Computed values

With r2SCAN meta-GGA, we obtain for Pb6(Te2O6)(TeO3)2Br4 (C2/m) a m_e*[010] of 0.38 mₑ, an effective mass of conduction electrons along a direction inclined 10° to the reciprocal lattice vector a* of 0.60 mₑ and an effective electron mass at 10° to the c direction of 2.3 mₑ.
Calculations on Sr4BiNTe (Cmcm) with r2SCAN+rVV10 yield a modulus of rigidity of 27.1 GPa, an elastic modulus (E) of 66.8 GPa, a Poisson's coefficient ν of 0.23, a crystallographic density D_x of 5.29 g/cm³, an incompressibility K of 41.8 GPa and an elastic anisotropy index Aᵁ of 0.38.
With r2SCAN meta-GGA, we obtain for LiHoW2O8 (P2/c) a per-atom electron population of the occupied Ho(5d) states of 1.1, a mean energy of the filled holmium 5d states measured from the valence band edge of -2.96 eV, a per-atom electron population of the occupied W(5d) states of 3.0, a mean energy of the filled tungsten 5d states measured from the valence band edge of -3.89 eV, a per-atom electron population of the occupied O(2p) states of 4.8 and a mean energy of the filled oxygen 2p states measured from the valence band edge of -2.15 eV.
Calculations on BaSc2As2O (P4/mmm) with r2SCAN meta-GGA yield a per-atom electron population of the occupied As(4p) states of 4.3, an As 4p-band center vs. E_F (occupied states) of -2.24 eV, a per-atom electron population of the occupied O(2p) states of 5.0 and an O 2p-band center vs. E_F (occupied states) of -5.36 eV.
With r2SCAN+rVV10, we obtain for La5GeS4 (I4/m) (remark: metallic, and in good metals electrons carry most of the heat) a bulk modulus divided by modulus of rigidity of 1.81, a longitudinal elastic wave velocity (v_l) of 4.95 km/s, a transverse wave speed c_T of 2.79 km/s, a Debye sound velocity v_D of 3.11 km/s, a Θ_D of 311 K and a minimum lattice contribution to the thermal conductivity of 0.66 W/m-K.
With r2SCAN+U, we obtain for Sr3CoTi2O9 (P-3m1) an unsigned quadrupole coupling constant (QCC) of Ti of 0.726 MHz and a highest zero-field quadrupole resonance frequency of the Ti nuclei of 0.155 MHz.
With r2SCAN meta-GGA, we obtain for BiCuHfS4 (Imma) a per-atom electron population of the occupied S(3p) states of 4.7 and a mean energy of the filled sulfur 3p states measured from the valence band edge of -3.32 eV.
Calculations on BaReO4 (I41/a) with r2SCAN meta-GGA yield a maximum integrated spin magnetization within an atomic sphere of 0.31 Bohr magnetons.
Calculations on BaLa3Cr3TiO12 (Pmmm) with r2SCAN+U shifted to the HSE06 gap yield a n_∞ of 2.26, an optical dielectric constant of 5.09, a RI at 589 nm of 2.33, an optical birefringence (λ → ∞) of 0.023, a 589 nm birefringence of 0.033 and an Abbe number (ν_d) of 22.
Calculations on Th(BH4)3 (Fm-3c) with r2SCAN meta-GGA yield a ΔH_f of -0.22 eV/atom.
With r2SCAN+rVV10, we obtain for RbAgInBr6 (C2) a spacing between the uppermost valence band and the next one of like spin of 0.21 eV.
Calculations on strontium molybdenum trioxide (C2/m) with r2SCAN+U yield an average atomic basin volume of strontium from Bader analysis of 15.9 Å3, an average atomic basin volume of molybdenum from Bader analysis of 10.2 Å3 and an average atomic basin volume of oxygen from Bader analysis of 12.7 Å3.
Calculations on K3PaNp2O9 (C2) with r2SCAN+U yield a per-atom electron population of the occupied Np(6d) states of 1.6, a mean energy of the filled neptunium 6d states measured from the valence band edge of -3.79 eV, a per-atom electron population of the occupied Np(5f) states of 3.6, a mean energy of the filled neptunium 5f states measured from the valence band edge of -1.61 eV, a per-atom electron population of the occupied O(2p) states of 4.7 and a mean energy of the filled oxygen 2p states measured from the valence band edge of -2.84 eV.
With r2SCAN meta-GGA, we obtain for PdCu2Zn (P4/mmm) a reflectivity (450 nm) of 60 %, a reflectivity (550 nm) of 65 %, a reflectivity (633 nm) of 71 % and a reflectivity (650 nm) of 71 %.
Calculations on AgBiSbS4 (Imma) with r2SCAN+rVV10 yield a real part of the dielectric function at 633 nm of 12 and an ε_2 at 633 nm of 2.8.
Calculations on rosenhahnite (Ca3Si3O8(OH)2) with r2SCAN meta-GGA yield an elastic modulus c24 of -2.2 GPa, an elastic modulus c25 of 2.5 GPa, an elastic modulus c26 of 9.3 GPa, an elastic modulus c34 of -6.8 GPa, an elastic modulus c35 of 2.6 GPa and an elastic modulus c36 of 1.9 GPa.